crystal; symmetry; case; functional; mean outward shift of the defect site's first shell of neighbours [Å]; largest shift of a host atom [Å]
TiNb; I4/mmm; neutral vacant Nb site (site 2 of 2), simulation box of 32 atoms; r²SCAN; -0.190; 0.316
Ga6NPAs4; Cm; neutral vacant As site (site 2 of 4), simulation box of 36 atoms; r²SCAN; -0.184; 0.706
CsAgF3; Cmmm; neutral vacant F site (site 1 of 2), simulation box of 30 atoms; r²SCAN; -0.057; 0.265
MgCdZn4S6; P3m1; neutral vacant Zn site (site 2 of 4), simulation box of 36 atoms; r²SCAN; 0.058; 0.267
La8SnSb3Te4; R-3m; neutral vacant Te site (site 1 of 2), simulation box of 32 atoms; r²SCAN; -0.010; 0.053
Au3Cu5; Cmmm; neutral Cu-on-Au antisite defect (next to 4 Au and 8 Cu), simulation box of 32 atoms; r²SCAN; -0.065; 0.082
Ga2B3N5; Cm; neutral N vacancy (site 5 of 5), 30-atom cell; r²SCAN; 0.203; 0.583
Ca2InGaN2; P4mm; neutral vacant Ga site, simulation box of 24 atoms; r²SCAN; 0.235; 0.235